Computed values

Task: estimate the LDA result for the neutral Ge$_{\mathrm{C}}$ defect (next to 1 Si) in ordered SnSi$_{1.5}$Ge$_{0.5}$C$_2$ (space group #156) (40-atom cell).
Answer: density of states N(E) averaged over approximately E$_F$ ± 0.4 eV 0.109 states/eV per atom

Q: What does LDA give for the Cu$_{\mathrm{Mn}}$ defect in AlRuMnTa (space group #216) (25% Cu) (remark: doubtful)?
A: The density of states N(E) averaged over approximately E$_F$ ± 0.4 eV is 0.559 states/eV per atom.

Q: What does AM05 give for the Bi$_{\mathrm{Ge}}$ defect in A15 Nb$_3$Ge (25% Bi) (remark: doubtful)?
A: The density of states N(E) averaged over approximately E$_F$ ± 0.4 eV is 0.899 states/eV per atom.

Q: What does GGA-PBEsol give for L12 Ni3Pt (space group Pm-3m)?
A: The density of states N(E) averaged over approximately E$_F$ ± 0.4 eV is 1.501 states/eV per atom, the near-E$_F$ spin polarization is -51.39 %, the max. atomic spin moment m$_s$ is 0.679 Bohr magnetons, the unscreened plasma energy averaged over polarisation directions is 6.655 eV, the mean ρ$_0$ × λ over crystal directions is 4.428 10⁻¹⁶ Ω m² and the mixing energy relative to Ni and Pt in the Fm$\bar{3}$m structure is -65.73 meV atom⁻¹.

Task: estimate the LDA (VWN) result for PdNiCo$_4$Fe$_6$ (space group #139).
Answer: density of states N(E) averaged over approximately E$_F$ ± 0.4 eV 0.942 states/eV per atom, near-E$_F$ spin polarization -55.26 % and max. atomic spin moment m$_s$ 2.762 Bohr magnetons

Task: estimate the LDA result for the F$_{\mathrm{O}}$ defect (site 3 of 3) in Ir$_3$RuO$_8$ (space group #65) (12.5% F).
Answer: density of states N(E) averaged over approximately E$_F$ ± 0.4 eV 0.498 states/eV per atom

Q: What does r²SCAN give for a neutral Si-on-C antisite in CSi5 (space group P-6m2) (36-atom cell)?
A: The density of states N(E) averaged over approximately E$_F$ ± 0.4 eV is 0.094 states/eV per atom.

Task: estimate the GGA-PBE result for cubic Laves phase Co$_2$Sc.
Answer: density of states N(E) averaged over approximately E$_F$ ± 0.4 eV 1.173 states/eV per atom, near-E$_F$ spin polarization -49.86 % and max. atomic spin moment m$_s$ 1.228 Bohr magnetons

Task: estimate the GGA-PBE result for the Sn$_{\mathrm{Al}}$ defect (site 5 of 5) in ordered W$_{0.5}$Mo$_{0.5}$Al$_5$ (space group #149) (1 in 30).
Answer: density of states N(E) averaged over approximately E$_F$ ± 0.4 eV 0.209 states/eV per atom

Task: estimate the PBE+D3(BJ) result for Zn substituting for Ga (next to 3 Ge and 1 Se) in Ga2GeSe (space group R3m) (1 in 32).
Answer: density of states N(E) averaged over approximately E$_F$ ± 0.4 eV 0.166 states/eV per atom

Task: estimate the SCAN result for Nb$_5$Hf$_3$N$_8$ (space group #38).
Answer: density of states N(E) averaged over approximately E$_F$ ± 0.4 eV 0.288 states/eV per atom

Task: estimate the LDA result for ReMo$_3$S$_8$ (space group #25) (remark: doubtful: the average over energy may be far from the value at the Fermi level itself, and can even change the other way).
Answer: density of states N(E) averaged over approximately E$_F$ ± 0.4 eV 0.277 states/eV per atom

Task: estimate the GGA-PBEsol result for a neutral Pd-on-Ni antisite (next to 7 Ni and 5 Pd) in PdNi (space group C2/m) (24-atom cell).
Answer: density of states N(E) averaged over approximately E$_F$ ± 0.4 eV 1.429 states/eV per atom, near-E$_F$ spin polarization -55.09 %, cell spin magnetic moment 12.26 Bohr magnetons and max. atomic spin moment m$_s$ 0.842 Bohr magnetons

Q: What does GGA-PBE give for AlGaNAs (space group P3m1)?
A: The density of states N(E) averaged over approximately E$_F$ ± 0.4 eV is 0.129 states/eV per atom.

Q: What does r²SCAN give for RuZrCa$_2$O$_6$ (space group #87)?
A: The density of states N(E) averaged over approximately E$_F$ ± 0.4 eV is 0.235 states/eV per atom, the near-E$_F$ spin polarization is -99.49 % and the max. atomic spin moment m$_s$ is 1.121 Bohr magnetons.

Q: What does LAK give for Pb substituting for Tl in LiPd2Tl (space group I4/mmm) (1 in 8)?
A: The density of states N(E) averaged over approximately E$_F$ ± 0.4 eV is 0.270 states/eV per atom.

Q: What does RPBE give for ordered MgCrPBr$_{0.5}$Cl$_{0.5}$ (space group #35)?
A: The density of states N(E) averaged over approximately E$_F$ ± 0.4 eV is 0.370 states/eV per atom, the near-E$_F$ spin polarization is 99.73 % and the max. atomic spin moment m$_s$ is 3.334 Bohr magnetons.

Task: estimate the SCAN result for ordered TiSe$_{0.5}$S$_{0.5}$ (space group #44).
Answer: density of states N(E) averaged over approximately E$_F$ ± 0.4 eV 0.289 states/eV per atom

Q: What does MS2 give for Ru$_2$LaP$_2$ (space group #139)?
A: The density of states N(E) averaged over approximately E$_F$ ± 0.4 eV is 0.481 states/eV per atom.

Task: estimate the r²SCAN result for the neutral Fe$_{\mathrm{i}}$ defect in FeLaSi (space group #129) (24-atom cell).
Answer: density of states N(E) averaged over approximately E$_F$ ± 0.4 eV 0.779 states/eV per atom

Q: What does LDA give for the Hf$_{\mathrm{Zr}}$ defect (site 3 of 3) in TiWZr$_3$C$_5$ (space group #160) (16.7% Hf)?
A: The density of states N(E) averaged over approximately E$_F$ ± 0.4 eV is 0.253 states/eV per atom.

Q: What does WC give for the neutral Si$_{\mathrm{Mo}}$ defect in ordered W$_{0.5}$Mo$_{0.5}$Si$_2$ (space group #123) (24-atom cell)?
A: The density of states N(E) averaged over approximately E$_F$ ± 0.4 eV is 0.275 states/eV per atom.

Q: What does revPBE give for the neutral Si$_{\mathrm{Ni}}$ defect in NiRuSi$_4$ (space group #123) (24-atom cell)?
A: The density of states N(E) averaged over approximately E$_F$ ± 0.4 eV is 0.279 states/eV per atom.

Task: estimate the revTPSS result for the Sc$_{\mathrm{Hf}}$ defect in Rh$_3$Hf (space group #221) (1 in 8).
Answer: density of states N(E) averaged over approximately E$_F$ ± 0.4 eV 0.863 states/eV per atom

Q: What does GGA-PBE give for Ta substituting for Ti in TiNbGe2 (space group Cmmm) (25% Ta)?
A: The density of states N(E) averaged over approximately E$_F$ ± 0.4 eV is 0.536 states/eV per atom.

Task: estimate the r2SCAN+D3(BJ) result for P substituting for Ge (site 9 of 12) in Ge3C (space group R3m) (8.33% P).
Answer: density of states N(E) averaged over approximately E$_F$ ± 0.4 eV 0.129 states/eV per atom

Task: estimate the r²SCAN result for the neutral V$_{\mathrm{Na}}$ defect in In$_2$AgNa$_3$ (space group #227) (24-atom cell) (remark: doubtful: the average over energy may be far from the value at the Fermi level itself, and can even change the other way).
Answer: density of states N(E) averaged over approximately E$_F$ ± 0.4 eV 0.306 states/eV per atom

Q: What does LDA give for Zn substituting for B in AlBSb2 (space group R3m) (1 in 7)?
A: The density of states N(E) averaged over approximately E$_F$ ± 0.4 eV is 0.143 states/eV per atom.

Q: What does GGA-PBEsol give for NbC (space group P63/mmc) (remark: doubtful)?
A: The density of states N(E) averaged over approximately E$_F$ ± 0.4 eV is 0.434 states/eV per atom.

Q: What does GGA-PBE give for the Hg$_{\mathrm{Ga}}$ defect (next to 1 As and 3 Sb) in Ga$_3$PAsSb (space group #156) (1 in 12)?
A: The density of states N(E) averaged over approximately E$_F$ ± 0.4 eV is 0.095 states/eV per atom.

Q: What does GGA-PBE give for the neutral Li$_{\mathrm{Ge}}$ defect in LiB$_4$Ge (space group #47) (24-atom cell)?
A: The density of states N(E) averaged over approximately E$_F$ ± 0.4 eV is 0.251 states/eV per atom.

Task: estimate the WC result for Fe (space group #225) (remark: doubtful).
Answer: density of states N(E) averaged over approximately E$_F$ ± 0.4 eV 1.594 states/eV per atom